First-principles data

With PET-OMat-S (machine-learned potential), we obtain for MnCoPt2Ni4 (space group Pmm2, #25) an incompressibility of 179 GPa.
Calculations on FeIr3Sn4 (space group R3, #146) with DFT (PBEsol) (remark: not the ground state) yield a total density of states (TDOS) at EF of 0.618 states/eV per atom, a spin polarization near the Fermi level of -68.49 % and a largest local spin magnetic moment μ_spin of 1.667 μ_B.
With PET-OMat-S (machine-learned potential), we obtain for In5AlSbPAs4 (space group Pm, #6) a lowest zone-center optical phonon frequency (negative if imaginary) of 33.00 1/cm.
With MACE-MPA-0 (machine-learned potential), we obtain for a sheet of W3MoS8 (-1% uniaxial strain in its plane, at right angles to a shortest lattice vector) an E_strained − E_unstrained of 1.339 meV atom⁻¹ and a uniaxial membrane stress (negative in compression) of -1.468 N/m.
With Tersoff (force field), we obtain for ordered Ge0.875Si0.125 (space group R3, #146) a V/N of 20.6 Å3/atom.
Calculations on WTiSe2Te2 (space group P3m1) with r2SCAN+D3(BJ) yield a density of 7.488 g/cm3, an average nearest-neighbor distance of 2.612 Å, a unit-cell edge length a of 3.504 Å, a lattice parameter c of 13.45 Å and an average Ti-site bond length (6 nearest neighbors) of 2.648 Å.
Calculations on Be12Co (space group I4/mmm, #139) (-0.5% biaxial strain parallel to (001)) with WC yield a V/N of 7.7 Å3/atom.
Calculations on TiNbMo2 (space group C2/m) with DFT (PBEsol) yield a mean density of states in a window of roughly ±0.2 eV centred on EF of 1.086 states/eV per atom and an avg. Fermi velocity vF of 4.669 10⁵ m/s.
With DFT (PBEsol), we obtain for ordered Ge0.75Si0.25 (space group P-3m1, #164) a V/N of 22.1 Å3/atom.
With HSE06+D3(BJ), we obtain for a sheet of InGaSe2 (+0.8% uniaxial strain in its plane, at right angles to a shortest lattice vector) a theoretical Eg (direct) of 2.249 eV.
Calculations on CdInAlO4 (space group Imma, #74) with DFT (PBE) yield a formation energy per atom of -1.87 eV atom⁻¹.
Calculations on WGePbO6 (space group P2, #3) (at the lattice parameters of ZrGePbO6) with LAK yield a theoretical Eg (direct) of 3.516 eV.